Simulation summary

We ran vdW-DF2 on Co(acac)3 adsorbed on the clean Cu(111) surface (intact molecule, surface coverage 0.67 nm^-2) (remark: partly dissociated, with a bond stretched by over 18%) and found that its min. d(O–Cu), adsorbate O to surface Cu is 2.10 Å.